First-principles data

With optB88-vdW, we obtain for LaPtAu3 [#44] (remark: doubtful: it includes the strain energy of another functional's geometry) a formation energy of -0.6 eV/atom.

With TM, we obtain for ZrPtPd4 [#216] a formation energy of -0.4 eV/atom.